DFT results

[LAK on r2SCAN geometries] non-crystalline In-Zn oxide of metal composition In:Zn = 1:5, Zn atom (bonded to 4 O; 3.08 Å from the defect) at interstitial H (charge +1; as a hydroxyl; nearest metals Zn at 2.2 Å, Zn at 2.4 Å, Zn at 2.5 Å, Zn at 2.6 Å and Zn at 3.0 Å) (remark: such values missed their lab check; a learned potential made the glass; includes a lasting rearrangement of the glass): C_Q(⁶⁷Zn) = 23.5 MHz
[r2SCAN+rVV10] single Sb atom adsorbed at the B step edge (triangular microfacet) of Ti(0001) (remark: not checked against measurements): Ead at the lower side of the step edge (isolated-atom reference, negative = stable) = -5.292 eV
[ωB97M-V/SMD//B3LYP-D4] Si(OH)2-O Si-O bond of the ring Si(OH)2O(SiH2O)2 (a strained SiO2 cluster model) cleaved by HF with H3PO4 in water, 1 M pre-complexed etchant, +3 explicit H2O, associative route (remark: this method missed its lab check; the change with temperature is unreliable): Gibbs energy of activation at 80 °C taken as the largest increase from the reactants or any preceding minimum = 64.2 kJ mol⁻¹, log10 of the pseudo-first-order Eyring rate constant per bond in s⁻¹ at 80 °C and 1 mol/L preassociated etchant = 3.4, Gibbs energy of activation at 160 °C taken as the largest increase from the reactants or any preceding minimum = 81.3 kJ mol⁻¹, log10 of the pseudo-first-order Eyring rate constant per bond in s⁻¹ at 160 °C and 1 mol/L preassociated etchant = 3.2
[ωB97M-V//r2SCAN+rVV10] ScF3 (100) facet at its site of sixfold coordination, reaction Sc* + F* + Si(CH3)3(OCH3)(g) → Sc(OCH3)* + SiF(CH3)3(g) at a top Sc atom (originally bonded to 6 F), cell area 1.62 nm² (remark: not checked against measurements): ΔE_uptake of the ligand = -0.25 eV
[LDA] wurtzite-type Zn0.67Mg0.33O containing Si at 2.08% of cation sites and charge-balancing cation vacancies at 2.08% of cation sites, fully relaxed Zn30Mg16SiO48 supercell, one special quasi-random structure (remark: not checked against measurements): basal-plane static dielectric constant at fixed strain = 7.93, static k value along c at fixed strain = 8.88
[r2SCAN molecular dynamics] MoS2, struck S lattice atom, 2H polytype, 3-fold Mo-coordinated, 150-atom supercell at 0 K, r2SCAN+rVV10 lattice constants, recoil along [-0.18 -0.82 1 0.12], 50° from the nearest bond direction, impact parameter 0.8 Å to the Mo atom 3.9 Å ahead (remark: not checked against measurements): threshold displacement energy for any permanent damage = 23.7 eV, minimum recoil energy to create a vacancy–interstitial pair of either the recoiling atom or another atom = 23.7 eV
[LAK on r2SCAN geometries] amorphous Ga-Zn oxide (Ga:Zn = 1:2), O atom (bonded to 1 Ga and 2 Zn; 3.30 Å from the defect) at an O vacancy (charge +2; the missing O was bonded to 4 Zn; nearest metals Zn at 2.2 Å, Zn at 2.6 Å, Zn at 2.8 Å, Ga at 3.1 Å and Zn at 3.3 Å) (remark: such values missed their lab check; a learned potential made the glass; includes a lasting rearrangement of the glass): electric quadrupole coupling constant C_Q of the O-17 nucleus = 4.02 MHz
[r2SCAN+rVV10] hydroxylated α-cristobalite SiO2(101) (single silanols, 4.9 OH/nm²), reaction O-W(NtBu)2(NMe2)* + H2 → O-WH(NtBu)2* + HNMe2 (co-reactant's ligand exchange; following O-H* + W(NtBu)2(NMe2)2 → O-W(NtBu)2(NMe2)* + HNMe2; the grafted W is bonded to one O of the surface), simulation cell of area 1.63 nm²: theoretical thin-slab band gap including surface states before the reaction = 4.19 eV, theoretical electronic gap of the thin slab model with its surface states in the TS structure = 3.28 eV, theoretical electronic gap of the thin slab model with its surface states following the reaction and release of any volatile product = 3.75 eV
[PBEsol ΔSCF on r2SCAN+rVV10 geometries] clean Rh(111), C atom (bonded to 3 C and Ru) of intact adsorbed Ru(EtCp)2, surface concentration Γ = 1.01 nm⁻² (remark: its lab check passed, but had no case like this; partly dissociated, with a bond stretched by over 18%; a charge-transfer final state, so the main line may lie higher): C 1s binding energy (referenced to the Fermi level, calibrated to one measured line) = 284.79 eV
[HSE06//r2SCAN+rVV10] initially bare Si0.5Ge0.5(100), with buckled dimers (p(2×2)), after adsorbing 4.9 Cl per nm², reaction Cl(g) → Cl(surface), 1.23 nm² cell (remark: r2SCAN+rVV10 missed its lab check on metals; one random arrangement of the alloy): average ΔE of reaction over the coverage range from zero to the present coverage = -3.66 eV
[HSE06 on r2SCAN geometries] InP (space group P63mc), wurtzite structure, in shear on (0001) along [1-100], other stresses relaxed (remark: on a coarse k-mesh that may miss the band edges): Eg at σ_max(r2SCAN) = 0.69 eV
[r2SCAN+rVV10//rev-vdW-DF2] cyclo[CCHCHCHCH] adsorbed on Al-terminated γ-TiAl(110) precovered with 15.3 Al per nm², A = 1.37 nm² (remark: the same calculation in rev-vdW-DF2 missed its lab check on clean surfaces; the slab's lower magnetic state isn't used): formation energy ΔEf with respect to gaseous CH4 and H2 = 5.94 eV, ΔE_ads relative to the clean surface (positive = weaker adsorption) = -0.70 eV
[HSE06 on r2SCAN geometries] amorphous In-Ga oxide (In:Ga = 1:2), H atom (of a hydroxyl; nearest O at 0.973 and 2.23 Å; its O has Ga at 1.86 Å (which has 5 O), In at 2.28 Å (5 O)) at interstitial H (charge +1; as a hydroxyl; nearest metals Ga at 2.5 Å, In at 2.9 Å, In at 2.9 Å, Ga at 3.0 Å and Ga at 3.2 Å) (remark: such values missed their lab check, which had only other elements; a learned potential made the glass; the structure isn't a minimum in HSE06): ²H quadrupole coupling constant C_Q = 0.273 MHz, asymmetry parameter of the nuclear quadrupole interaction = 0.06
[PBEsol on rescaled r2SCAN geometries] NTa (space group P-6m2), bound Br–vacancy pair, with the vacancy on the Ta site, (remark: not checked against measurements; the small cell strains the interstitial, raising its energy): base-10 logarithm of the number of vacancies per host atom needed to bind half of the bromine atoms at 100 °C = -104.6, base-10 logarithm of the number of vacancies per host atom needed to bind half of the bromine atoms at 400 °C = -58.2, base-10 logarithm of the number of vacancies per host atom needed to bind half of the bromine atoms at 800 °C = -36.6
[PBEsol on HSE06 geometries] cubic O3Y2 (space group Ia-3), cobalt-for-yttrium substitution, charge +2, spin 3, on the Y site with 6 O at a mean 2.28 Å, about C1 symmetry, nucleus: Y with 6 O at 2.20 to 2.45 Å, 3.81 Å from the atom with the most spin (remark: a lower, rearranged state exists): integrated spin magnetization in the atom's Voronoi volume = -0.003 electrons
[r²SCAN] N3Ta4 (space group I4/mmm), aluminum-for-nitrogen substitution, defect rock-salt structure with ordered vacancies, lowest of the crystallographically distinct sites: QTAIM atomic charge q(Al) = 0.18 e, Al magnetic moment = 0 Bohr magnetons, defect relaxation volume = 13.6 Å^3, shortest Al-Ta interatomic distance = 2.41 Å, shortest Al-N interatomic distance = 3.13 Å
[r2SCAN+rVV10 with PBEsol's Born charges and ε∞] rutile TiO2 supercell (16 formula units) with 1 Zn and 1 W substituting for Ti atoms, lowest-energy configuration found, zero stress, Fmm2, ideal rutile axes a ≤ b, single domain at 0 K, clamped strain (remark: this method missed its lab check; undoped rutile TiO2 comes out much too soft): b-axis large-signal dielectric constant κ for a ±1 MV/cm field swing = 200, induced polarisation along the b axis at 1 MV/cm = 17.63 μC cm⁻², dielectric energy density at an applied field of 1 MV/cm in the b direction = 7.25 J/cm³
[HSE06 (relaxed in HSE06)] oxygen interstitial defect in a-In-Zn-O, In/Zn = 2/1, where, in charge state 0, a peroxide bond joins an O with 2.21 and 2.37 Å bonds to In and an O with 2.18 and 2.18 Å bonds to In, EF at the conduction band bottom, referenced to half the energy of O2 (remark: a learned potential made the glass; not checked against measurements, and a related check on crystals missed; one site in one model; includes a lasting rearrangement of the glass): energy of formation for charge state 0 = 0.64 eV, energy of formation for charge state -1 = 0.70 eV, energy of formation for charge state -2 = -0.58 eV
[rev-vdW-DF2] CH3O on Ru(0001) with 3.1 Me-amd nm⁻² preadsorbed, 1.59 nm² cell, Me-amd: N,N'-dimethylacetamidinate (remark: this method missed its lab check on clean surfaces; the clean surface's cell may differ in width): ΔE_ads relative to the clean surface (positive = weaker adsorption) = 0.73 eV
[rev-vdW-DF2] adsorbate-free AlN(10-10), ordered monolayer of the sulfonic acid C6H6O3S (R-SO3H → RSO3* + H*, R = phenyl, H* on a surface anion), packing density 3.24 molecules/nm², 1 per supercell (remark: not checked against measurements): SAM formation energy per molecule vs the unfunctionalized surface and gas-phase precursor (negative if exothermic) = -5.13 eV, monolayer formation energy per unit area from the uncoated surface and the gas (negative if favourable) = -16.6 eV/nm²
[LDA] parallel-stacked bilayer MgI2 sliding from AbC AbC to AbC BcA, site order: bottom to top, uppercase = anion (remark: not checked against measurements): lattice constant (fixed at the monolayer value) = 4.072 Å, sliding barrier out of AbC AbC stacking = 16.23 meV per unit cell, area-normalised sliding barrier from the AbC AbC stacking = 1.131 meV/Å^2, interlayer slip barrier from AbC BcA stacking = 12.46 meV per unit cell, peak interlayer shear stress out of AbC AbC stacking = 237 MPa
[r²SCAN] amorphous Ga-Zn oxide (Ga:Zn = 1:5), O atom (bonded to 1 Ga and 3 Zn; 2.90 Å from the defect) at an O vacancy (charge +2; the missing O was bonded to 2 Ga and 1 Zn; nearest metals Ga at 2.1 Å, Zn at 2.6 Å, Zn at 3.0 Å, Ga at 3.3 Å and Zn at 3.4 Å) (remark: such values missed their lab check; a learned potential made the glass; the sign means little, as η is near 1): electric quadrupole coupling constant C_Q of the O-17 nucleus = -2.99 MHz, asymmetry parameter of the nuclear quadrupole interaction = 0.93
[PBEsol (partly with r2SCAN force constants) + T-matrix and Boltzmann transport] GaInO4Zn (space group R3m), arsenic-for-oxygen substitution, ordered crystal model, O site in a 1 Ga/3 Zn coordination shell, defect charge q = -1, N_def = 1×10^20 cm^-3, phonon-electron scattering omitted (remark: the same calculation in r2SCAN missed its lab check on dopants that give free carriers; the defect's scattering is probably a little low; the change in the bonds probably reaches beyond the atoms calculated; the real, disordered material conducts heat much less well): mean phonon relaxation rate due to defect scattering at 0.5 THz = 0.045 ns⁻¹, mean phonon relaxation rate due to defect scattering at 1 THz = 1.2 ns⁻¹, mean phonon relaxation rate due to defect scattering at 1.5 THz = 19 ns⁻¹, mean phonon relaxation rate due to defect scattering at 2 THz = 160 ns⁻¹, mean phonon relaxation rate due to defect scattering at 3 THz = 81 ns⁻¹, mean phonon relaxation rate due to defect scattering at 4 THz = 92 ns⁻¹
[PBEsol on HSE06 geometries] monoclinic HfO2, defect pair of a niobium-for-hafnium substitution and a nitrogen interstitial, charge -1, spin 1/2, about C1 symmetry, nucleus: O with 3 Hf at 2.14 to 2.24 Å and 1 Nb at 2.23 Å, 2.23 Å from the atom with the most spin (remark: this charge is never the stable one): ¹⁷O isotropic hyperfine coupling constant = 0.47 MHz, axial component of the ¹⁷O hyperfine tensor, (A∥ − A_iso)/2 = -4.36 MHz, ¹⁷O quadrupolar coupling constant CQ = -1.00 MHz, integrated spin magnetization in the atom's Voronoi volume = 0.044 electrons